First-principles data

Calculations on a surface Si atom (bonded to 3 O, and to Si of the adsorbate; 1.4 Å below the adsorbate-free surface's top heavy atom) beside reacted SiCl2 (turned into Cl2HOSi (with OH from the slab, on Si)) on (101) face of alpha-cristobalite SiO₂ carrying 4.9 hydroxyls per square nanometre as single silanols (coverage 0.61 per nm²) with r²SCAN+rVV10 (remark: other products may be lower) yield a shortest bond length Si-O of 1.62 Å, a longest bond length Si-O of 1.63 Å and a bond length Si-Si (to the adsorbate) of 2.33 Å.